a-InGaZnO4 at a low density of 5.53 g/cm³, O atom (of a hydroxyl; neighbours Zn at 2.05 Å (which has 4 O), In at 2.16 Å (6 O), In at 2.57 Å (6 O); H at 0.968 Å; 0.97 Å from the defect) at interstitial H (charge +1; as a hydroxyl; nearest metals Zn at 2.4 Å, In at 2.6 Å, In at 2.7 Å, Ga at 2.9 Å and In at 3.4 Å) by HSE06 on r2SCAN geometries (remark: such values missed their lab check; a learned potential made the glass; includes a lasting rearrangement of the glass) → NQCC C_Q for ¹⁷O -6.06 MHz, electric field gradient asymmetry parameter 0.20